DFT results

RPBE//r2SCAN+rVV10 gives the reaction F(g) → F(surface) on F/Si(100), coverage 8.5 F nm⁻², adsorbed on the clean p(2×2) buckled-dimer reconstruction (simulation cell with a 1.18 nm² cross-section parallel to the surface) (remark: r2SCAN+rVV10 missed its lab check on metals; a rebuilt layer, which a real surface needn't reach) an avg. reaction energy, zero to current coverage of -5.21 eV. rev-vdW-DF2//r2SCAN+rVV10 predicts that the reaction H(g) → H(surface) on clean Al(111) surface after uptake of 4.8 H atoms/nm² (simulation cell with a 0.83 nm² cross-section parallel to the surface) (remark: r2SCAN+rVV10 missed its lab check; a rebuilt layer, which a real surface needn't reach) has an avg. reaction energy, zero to current coverage of -2.28 eV. rev-vdW-DF2//r2SCAN+rVV10 predicts that the reaction O(surface) + H2S(g) → S(surface) + H2O(g) on initially bare amorphous HfO2, after replacing 0.8 O per nm² by S (1.20 nm² cell) (remark: not checked against measurements; one patch of a glass that a learned potential made) has an avg. reaction energy, zero to current coverage of -0.32 eV. RPBE//r2SCAN+rVV10 gives the reaction HI(g) → I(surface) + 1/2 H2(g) on clean Cu(111) surface after uptake of 13.7 I atoms/nm² (simulation cell with a 0.66 nm² cross-section parallel to the surface) (remark: r2SCAN+rVV10 missed its lab check; a rebuilt layer, which a real surface needn't reach; r2SCAN+rVV10's magnetism here may be an artefact) an avg. reaction energy, zero to current coverage of -0.46 eV. RPBE//r2SCAN+rVV10 predicts that the reaction HCl(g) → HCl(surface, split or whole) on hydroxylated α-cristobalite SiO2(101) with 4.9 single silanols per nm², after adsorption of 0.6 HCl per nm² (simulation cell with a 1.63 nm² cross-section parallel to the surface) (remark: not checked against measurements) has an avg. reaction energy, zero to current coverage of -0.23 eV. r2SCAN+rVV10 predicts that the reaction 2 N(surface) + 3 H2O(g) → 3 O(surface) + 2 NH3(g) on originally pristine, bare β-phase Si3N4(10-10) surface with 3 O in place of 2 N at each of 4.5 locations per square nanometer (simulation cell with a 1.32 nm² cross-section parallel to the surface) (remark: not checked against measurements; a rebuilt layer, which a real surface needn't reach; the slab may be too thin) has an avg. reaction energy, zero to current coverage of -6.64 eV and an avg. reaction energy, initial coverage 3.0 nm⁻², final coverage as stated of -7.13 eV.